crystal & case & theory & remark & energy of mixing from Ti2Te2P and Zr2Te2P as such sheets [meV/atom] \\
\hline
Zr$_3$TiTe$_4$P$_2$ & two-dimensional crystal & GGA-PBE & doubtful: it includes the strain energy of another functional's geometry & 12.13 \\
ZrTiTe$_2$P & two-dimensional crystal & GGA-PBE & doubtful: it includes the strain energy of another functional's geometry & 24.44 \\